[transition-state theory on r2SCAN+rVV10] TiN (100), bare, bis(ethylcyclopentadienyl)ruthenium adsorbed on a full inhibitor layer of hexamethyldisilazane (bound by SiMe3(NHSiMe3) → Si2C6H18N* + ½ H2; 1.7 per nm²), less one molecule per cell,, 1.78 nm² cell, gas at 10 Pa (remark: not checked against measurements; with estimated vibrations): log10(equilibrium coverage) of the molecularly adsorbed species at 250 °C, as a fraction of sites and with reactions neglected = -2.4
[transition-state theory on optB88-vdW//r2SCAN+rVV10] Mo(110) (clean surface), MoO2Cl2 adsorbed on a full inhibitor layer of diethyl sulfide (bound by Et2S → C2H5S* + C2H5*; 2.6 per nm²), less one molecule per cell,, 1.54 nm² cell, gas at 10 Pa (remark: not checked against measurements; the reference layer relaxed to a lower form; with estimated vibrations): log10(equilibrium coverage) of the molecularly adsorbed species at 400 °C, as a fraction of sites and with reactions neglected = 0.0
[transition-state theory on rev-vdW-DF2//r2SCAN+rVV10] a-Si₃N₄ with 4.3 NH₂/nm² and 4.3 NH/nm², RuO4 adsorbed on a full inhibitor layer of butylamine (bound by BuNH2 → C4H11N*; 1.7 per nm²), 1.16 nm² cell, gas at 10 Pa (remark: not checked against measurements; one patch of a glass that a learned potential made; the adsorbed precursor is ionized, so this holds only at about one per cell; the slab has a lower form; with estimated vibrations): log10(equilibrium coverage) of the molecularly adsorbed species at 250 °C, as a fraction of sites and with reactions neglected = -1.7
[transition-state theory on r2SCAN+rVV10] amorphous SiO2 with 4.1 OH per nm², WCl5 adsorbed on a full inhibitor layer of bis(dimethylamino)dimethylsilane (bound by SiMe2(NMe2)2 + H* → SiC4H12N* + C2H7N; 2.1 per nm²), 1.45 nm² cell, gas at 10 Pa (remark: not checked against measurements; one patch of a glass that a learned potential made; the slab has a lower form; with estimated vibrations): log10(equilibrium coverage) of the molecularly adsorbed species at 400 °C, as a fraction of sites and with reactions neglected = -5.6
[transition-state theory on rev-vdW-DF2//r2SCAN+rVV10] bare Ru(0001), bis(ethylcyclopentadienyl)ruthenium adsorbed on a full inhibitor layer of 1-hexyne (bound by BuCCH → C6H9* + ½ H2; 6.3 per nm²), less one molecule per cell,, 1.57 nm² cell, gas at 10 Pa (remark: not checked against measurements; with estimated vibrations): log10(equilibrium coverage) of the molecularly adsorbed species at 250 °C, as a fraction of sites and with reactions neglected = -9.9
[transition-state theory on ωB97M-V//r2SCAN+rVV10] AlN(0001) surface terminated by NH₂ on three quarters of the top Al and by NH₃ on the remaining quarter, dichlorobis(cyclopentadienyl)hafnium adsorbed, 1.00 nm² cell, gas at 10 Pa (remark: not checked against measurements; the polar slab has an unscreened field): log10(equilibrium coverage) of the molecularly adsorbed species at 250 °C, as a fraction of sites and with reactions neglected = -6.1
[transition-state theory on r2SCAN+rVV10] W(110) (clean surface), bis(cyclopentadienyl)dimethylhafnium adsorbed on a full inhibitor layer of 3-hexyne (bound by hexyne → C6H9* + ½ H2; 3.4 per nm²), less one molecule per cell,, 1.48 nm² cell, gas at 10 Pa (remark: not checked against measurements; with estimated vibrations): log10(equilibrium coverage) of the molecularly adsorbed species at 250 °C, as a fraction of sites and with reactions neglected = -7.0
[transition-state theory on r2SCAN+rVV10] amorphous Al₂O₃ with 7.2×10¹⁴ OH/cm², MoF6 adsorbed on a full inhibitor layer of (dimethylamino)trimethylsilane (bound by SiMe3(NMe2) + H* → SiC3H9* + C2H7N; 2.7 per nm²), 1.11 nm² cell, gas at 10 Pa (remark: not checked against measurements; one patch of a glass that a learned potential made; the slab has a lower form; with estimated vibrations): log10(equilibrium coverage) of the molecularly adsorbed species at 400 °C, as a fraction of sites and with reactions neglected = -8.2
[transition-state theory on optB88-vdW//r2SCAN+rVV10] Cu(111) (clean surface), HfI4 adsorbed on a full inhibitor layer of ethanol (bound by EtOH → C2H5O* + ½ H2; 4.7 per nm²), 1.48 nm² cell, gas at 10 Pa (remark: not checked against measurements; with estimated vibrations): log10(equilibrium coverage) of the molecularly adsorbed species at 250 °C, as a fraction of sites and with reactions neglected = -8.9
[transition-state theory on ωB97M-V//r2SCAN+rVV10] amorphous HfO2 with 6.7 OH per nm², 1,3-dimethylimidazol-2-ylidene adsorbed, 1.19 nm² cell, gas at 10 Pa (remark: not checked against measurements; one patch of a glass that a learned potential made): log10(equilibrium coverage) of the molecularly adsorbed species at 250 °C, as a fraction of sites and with reactions neglected = 0.0
[transition-state theory on optB88-vdW//r2SCAN+rVV10] amorphous WO3 with 4.1 OH per nm² (a model of tungsten's native oxide), tricarbonyl(2,3-dimethylbutadiene)ruthenium adsorbed, 1.46 nm² cell, gas at 10 Pa (remark: not checked against measurements; one patch of a glass that a learned potential made): log10(equilibrium coverage) of the molecularly adsorbed species at 250 °C, as a fraction of sites and with reactions neglected = -5.6
[transition-state theory on r2SCAN+rVV10] clean (001) surface of C54-TiSi₂, MoCl5 adsorbed on a full inhibitor layer of pyridine (bound by pyridine → C5H4N* + H*; 3.8 per nm²), 1.57 nm² cell, gas at 10 Pa (remark: not checked against measurements; the slab has a lower form; with estimated vibrations): log10(equilibrium coverage) of the molecularly adsorbed species at 400 °C, as a fraction of sites and with reactions neglected = 0.0